Simulation summary

## Ti8C5 [R-3m, No. 166], H_i[0] center, 26 atoms per supercell
PBE results
largest atomic shift in the host crystal: 0.017 Å

## α-cristobalite silicon dioxide, H_i[0] center, 24 atoms per supercell
PBE results
largest atomic shift in the host crystal: 0.040 Å

## HfZrGe2O8 [I-4, No. 82], V_O[0] center (site 1 of 2), 24 atoms per supercell
PBEsol results
largest atomic shift in the host crystal: 0.349 Å

## Cr2O3 (chromium(III) oxide) [R-3c, No. 167], O_i[0] center, 40 atoms per supercell
PBEsol results
largest atomic shift in the host crystal: 0.721 Å

## Ge3Si2C3 [P3m1], neutral Si vacancy (site 2 of 2), 32-atom cell
PBE results
largest atomic shift in the host crystal: 0.436 Å

## TaNbO5 [Pmm2, No. 25], O_i[0] center, 28 atoms per supercell
PBE results
largest atomic shift in the host crystal: 0.240 Å

## Li2HfMoO6 [R3, No. 146], F_i[0] center, 40 atoms per supercell
PBEsol results
largest atomic shift in the host crystal: 1.672 Å

## CuAu-ordered GaP0.5As0.5, P_i[0] center, 32 atoms per supercell
LDA results
largest atomic shift in the host crystal: 1.087 Å

## L11 NiCu, B_i[0] center, 32 atoms per supercell
PBEsol results
largest atomic shift in the host crystal: 0.163 Å

## hexagonal sodium bismuthide [P63/mmc, No. 194], Bi_i[0] center, 24 atoms per supercell
r²SCAN results
remark: doubtful: the cell, or its vacuum, may be too small for this result
largest atomic shift in the host crystal: 1.277 Å

## GaAlN2 [P3m1], neutral Al interstitial, 36-atom cell
PBEsol results
largest atomic shift in the host crystal: 1.154 Å

## Ti3Co20B6 [Fm-3m, No. 225], Co_i[0] center, 29 atoms per supercell
PBE results
largest atomic shift in the host crystal: 0.109 Å

## rock-salt PbTe [Fm-3m], neutral O interstitial, 32-atom cell
PBE results
largest atomic shift in the host crystal: 0.709 Å

## ZrO2 (zirconium dioxide) [P42/nmc, No. 137], Zr_i[0] center, 24 atoms per supercell
r²SCAN results
largest atomic shift in the host crystal: 0.192 Å

## In3GaTe2Se2 [P3m1], neutral Ga interstitial, 32-atom cell
r²SCAN+D3(BJ) results
largest atomic shift in the host crystal: 0.178 Å

## Sb2SSeI2 [Pmn21, No. 31], Li_i[0] center, 24 atoms per supercell
PBE+D3(BJ) results
largest atomic shift in the host crystal: 0.240 Å

## ZnGePAs [R3m], neutral F interstitial, 28-atom cell
PBEsol results
largest atomic shift in the host crystal: 0.205 Å

## Na3Ag2Cl5 [Immm, No. 71], Na_i[0] center, 30 atoms per supercell
PBEsol results
largest atomic shift in the host crystal: 3.397 Å

## SnOS [P213, No. 198], Cu_i[0] center, 24 atoms per supercell
PBEsol results
largest atomic shift in the host crystal: 0.369 Å

## ordered Ca0.5Sr0.5F2 [R-3m, No. 166], F_i[0] center, 24 atoms per supercell
PBEsol results
largest atomic shift in the host crystal: 0.137 Å

## Cu2InAlO4 [R-3m, No. 166], Li_i[0] center, 32 atoms per supercell
PBEsol results
largest atomic shift in the host crystal: 0.294 Å

## ordered Ga0.5Al0.5P [R3m, No. 160], O_i[0] center, 28-atom supercell under +4.5% (0001) biaxial strain ({111} of the parent cubic lattice)
PBEsol results
largest atomic shift in the host crystal: 0.466 Å

## M'-yttrium tantalate, H_i[0] center, 24 atoms per supercell
PBE results
largest atomic shift in the host crystal: 0.240 Å

## ordered In0.5Al0.5N [P3m1, No. 156], Cu_i[0] center, 36 atoms per supercell
PBE results
largest atomic shift in the host crystal: 0.167 Å

## ordered Mg0.5Zn0.5O [R-3m, No. 166], Li_i[0] center, 28-atom supercell under -1.6% (0001) biaxial strain ({111} of the parent cubic lattice)
PBE results
largest atomic shift in the host crystal: 0.340 Å

## GeHf5N8 [I-4, No. 82], H_i[0] center, 28 atoms per supercell
PBE results
largest atomic shift in the host crystal: 0.178 Å

## CdZnO2 [Pmn21], neutral O interstitial, 32-atom cell
PBEsol results
largest atomic shift in the host crystal: 0.770 Å

## beta-molybdenum disilicide [P6222, No. 180], Li_i[0] center, 27 atoms per supercell
PBEsol results
largest atomic shift in the host crystal: 0.294 Å

## CsOs2O6 [Fd-3m, No. 227], Cs_i[0] center, 36 atoms per supercell
PBEsol results
largest atomic shift in the host crystal: 0.954 Å

## NaCdP [P63mc], neutral P interstitial, 24-atom cell
r²SCAN results
largest atomic shift in the host crystal: 0.368 Å

## Pt10GaAlP2 [Pmmm], neutral Al-on-Pt antisite (site 4 of 4), 28-atom cell
PBEsol results
largest atomic shift in the host crystal: 0.216 Å

## LiAlO2 [P41212], neutral Al interstitial, 32-atom cell
PBEsol results
largest atomic shift in the host crystal: 2.525 Å